[HSE06] TlBaO2Br (Cmcm): theoretical least direct gap = 4.00 eV, theoretical band gap with spin-orbit coupling = 3.70 eV, theoretical least direct gap with spin-orbit coupling = 4.01 eV
[HSE06] ordered RbSe0.5S1.5 (C2/c): theoretical least direct gap = 1.84 eV, theoretical band gap with spin-orbit coupling = 1.74 eV
[HSE06] rubidium potassium aluminum arsenide (Rb2KAlAs2) (Ibam): theoretical least direct gap = 1.33 eV, theoretical band gap with spin-orbit coupling = 1.33 eV
[HSE06] thallium manganese titanium selenide (Tl2MnTi2Se6) (C2/m): theoretical least direct gap = 0.99 eV, theoretical band gap with spin-orbit coupling = 0.67 eV